DFT results

LiMgI3 [P-31m, trigonal] | r2SCAN+rVV10 | energy of formation -1.2 eV per atom